r²SCAN predicts that niobium antimonide (Nb3Sb) (Pm-3n) has a formation energy of -0.36 eV/atom.

r²SCAN gives titanium molybdenum nitride (TiMo3N4) (Fmm2) a formation energy of -0.86 eV/atom.